Simulation summary

rev-vdW-DF2 run on the reaction WCl6(g) + 5 SiH3CH3(g) → WSi2(s) + 3 SiCl2(g) + 15/2 H2(g) + 5 CH3(g) (remark: this method missed its lab check, putting depositions too far uphill) finished: ΔE_rxn (electronic) = 10.40 eV, Gibbs reaction energy at 200 °C, all gases at 1 bar each = 3.38 eV, Gibbs reaction energy at 300 °C, all gases at 1 bar each = 2.11 eV, Gibbs reaction energy at 400 °C, all gases at 1 bar each = 0.84 eV
RPBE run on F solute at the Σ5(310)[001] STGB in bcc Mo, one solute atom per 0.78 nm² (remark: only its sign in r2SCAN was checked against measurements) finished: Rice-Wang strengthening energy per solute atom (positive = strengthening, negative = embrittling), solute in its most stable site on either fracture surface = -3.65 eV
rev-vdW-DF2 run on Zn adlayer on the Rh(111) surface, 1.01 nm² cell (remark: lies above a mixture of thinner and denser layers in rev-vdW-DF2) finished: surface work function at 9.9 adsorbates/nm² = 4.54 eV, average QTAIM (Bader) charge per adsorbate at 9.9 nm⁻² = 0.18 e, surface work function at 11.9 adsorbates/nm² = 4.59 eV, average QTAIM (Bader) charge per adsorbate at 11.9 nm⁻² = 0.17 e, surface work function at 13.9 adsorbates/nm² = 4.63 eV, average QTAIM (Bader) charge per adsorbate at 13.9 nm⁻² = 0.16 e
r2SCAN+rVV10 run on Se-substitutional Br in freestanding ML GaSe (remark: a lower bound, as the guest's own compounds aren't counted; not checked against measurements) finished: E_form (neutral, Ga-rich, solid Br reservoir) = 0.19 eV, E_form (neutral, Se-rich, solid Br reservoir) = 1.45 eV